When KLiMnCl6 (#149) is calculated with PET-OMat-S (machine-learned potential) (remark: without LO-TO splitting), the highest-frequency Γ mode without LO–TO splitting is 348 1/cm.
We ran DFT-r2SCAN on Mg5Zn3O8 (#139) and found that its unit-cell edge length a is 5.984 angstrom and its unit-cell edge length c is 8.457 angstrom.
We ran DFT-PBEsol on In4AlP2Sb3 (#5) and found that its mean atomic volume is 29.3 Å³/atom.
When an Au substitutional on Co in Na2CoSe2 (#72) (1 out of 6) is calculated with DFT-PBEsol (remark: not the ground state), the unit-cell edge length a is 6.499 angstrom, the length of lattice vector b is 11.88 angstrom, the unit-cell edge length c is 5.751 angstrom, the average distance from the impurity site to the 4 nearest atoms is 2.597 angstrom and the relative change in volume per atom is 1.980 %.
When a Sn substitutional on P in Cd2GeSiP4 (#82) (1 out of 20) is calculated with DFT (LDA) (remark: doubtful: the moment doesn't fit the electron count, so bands are partly filled on this k-mesh), the calculated largest gap near E_F is 0.571 eV and the calculated ε(lowest unoccupied) − ε(highest occupied) is 0.000 eV.
When a (110)-oriented surface of RuCo2Al (#225) (6.1 Å thick film) is calculated with DFT-r2SCAN (remark: doubtful), the specific surface energy is 2.41 J/m2.
We ran DFT-PBEsol on the (10-10) surface of TiMnGaC (P63mc) (12.8 Å film) (remark: doubtful) and found that its magnetization M is 0.22 μB per atom.
When Mg4TaNbO9 (#158) is calculated with DFT-r2SCAN (remark: doubtful), the m_h* (harmonic average over directions) is 1.328 mₑ.